MgZrTe2 (space group P63/mmc) by GGA-PBEsol -> G_VRH 35.94 GPa, E_Hill 91.97 GPa, elastic stiffness coefficient c11 102.5 GPa, elastic stiffness coefficient c12 43.80 GPa, elastic stiffness coefficient c13 54.89 GPa
Hg3 Mg3 Se5 Te1 (space group P3m1) by SG4 -> G_VRH 12.88 GPa, E_Hill 35.36 GPa, elastic stiffness coefficient c11 69.96 GPa, elastic stiffness coefficient c12 39.53 GPa, elastic stiffness coefficient c13 32.77 GPa, elastic stiffness coefficient c33 68.48 GPa